First-principles data

At the PBEsol+SOC level, Co10SiGe (space group C2/m) (remark: doubtful: it includes the strain energy of another functional's geometry) shows a mixing energy relative to Co5Ge and Co5Si in the Cmmm structure of 3.317 meV atom⁻¹.